Calculated properties

Within HSE06 + SOC, electrons in CaTa2O6 (Pnma) is found to have a Seebeck coefficient at 600 K and a carrier concentration of 1e+18 cm⁻³ of -688 μV/K, a Seebeck coefficient at 600 K and a carrier concentration of 1e+19 cm⁻³ of -490 μV/K, a Seebeck coefficient at 600 K and a carrier concentration of 1e+20 cm⁻³ of -296 μV/K and a Seebeck coefficient at 600 K and a carrier concentration of 1e+21 cm⁻³ of -128 μV/K. Holes in orthorhombic-I ZrO2 (Pbca) was studied in r²SCAN + SOC, where its Seebeck coefficient at 600 K and a carrier concentration of 1e+18 cm⁻³ equals 802 μV/K, its Seebeck coefficient at 600 K and a carrier concentration of 1e+19 cm⁻³ equals 603 μV/K, its Seebeck coefficient at 600 K and a carrier concentration of 1e+20 cm⁻³ equals 406 μV/K and its Seebeck coefficient at 600 K and a carrier concentration of 1e+21 cm⁻³ equals 216 μV/K. Within HSE06 + SOC, electrons in K2Au2P2Se6 (C2/m) is found to have a Seebeck coefficient at 600 K and a carrier concentration of 1e+18 cm⁻³ of -525 μV/K, a Seebeck coefficient at 600 K and a carrier concentration of 1e+19 cm⁻³ of -329 μV/K, a Seebeck coefficient at 600 K and a carrier concentration of 1e+20 cm⁻³ of -154 μV/K and a Seebeck coefficient at 600 K and a carrier concentration of 1e+21 cm⁻³ of -48 μV/K. Hole transport in Ca3 Ga4 O9 (Cmm2) was studied in HSE06 + SOC (remark: The holes are so heavy that they may hop rather than move in bands, which the calculation assumes), where its Seebeck coefficient at 600 K and a carrier concentration of 1e+18 cm⁻³ equals 721 μV/K, its Seebeck coefficient at 600 K and a carrier concentration of 1e+19 cm⁻³ equals 522 μV/K, its Seebeck coefficient at 600 K and a carrier concentration of 1e+20 cm⁻³ equals 324 μV/K and its Seebeck coefficient at 600 K and a carrier concentration of 1e+21 cm⁻³ equals 133 μV/K.